tetragonal AuRuZr2 (space group P4/mmm, tetragonal) was studied in DFT (r2SCAN), where its volume equals 19 Å³/atom.

Within r2SCAN+rVV10, orthorhombic Ba4GeSiS8 (space group Pmc2_1, orthorhombic) is found to have an energy above hull of 10 meV/atom, a cohesive energy of 4.85 eV/atom and a density of 4.08 g/cm³.

orthorhombic Cu5Mg3 (space group Cmmm, orthorhombic) was studied in DFT (r2SCAN), where its energy of formation equals 0.0 eV/atom.

tetragonal Ga3Zn4PdY2 (space group P-4m2, tetragonal) was studied in DFT (r2SCAN), where its colour CIELAB (L*) equals 76, its colour CIELAB (a*) equals 3, its colour CIELAB (b*) equals 3 and its colour CIELAB (C*) equals 4.

hexagonal MoWTe2Se2 (space group P-6m2, hexagonal) was studied in r2SCAN+rVV10, where its electrons per atom (filled shells, W 5d) equals 5.2, its band centre from the valence band top (filled shells, W 5d) equals -2.43 eV, its electrons per atom (filled shells, Mo 4d) equals 5.2, its band centre from the valence band top (filled shells, Mo 4d) equals -3.26 eV, its electrons per atom (filled shells, Te 5s) equals 1.8 and its band centre from the valence band top (filled shells, Te 5s) equals -11.38 eV.

Within DFT (r2SCAN), rhombohedral Ni7Sc3B2 (space group R-3m, rhombohedral) is found to have a plasma frequency of 3.32 eV, a rms Fermi velocity of 2.83 ×10⁵ m/s, a resistivity times mean free path of 13.6 ×10⁻¹⁶ Ω m², a lowest plasma frequency of 3.03 eV, a highest plasma frequency of 3.84 eV and a resistivity times mean free path along best axis of 10.8 ×10⁻¹⁶ Ω m².

Within DFT (r2SCAN), orthorhombic CoSe2 (space group Pnnm) is found to have an elastic constant (C11) of 192 GPa, an elastic constant (C12) of 65.9 GPa, an elastic constant (C13) of 56.2 GPa, an elastic constant (C22) of 173 GPa, an elastic constant (C23) of 62.7 GPa and an elastic constant (C33) of 163 GPa.

Within r2SCAN+rVV10, monoclinic PtO4 (space group C2/m, monoclinic) is found to have a net moment of 0.0 μB/atom.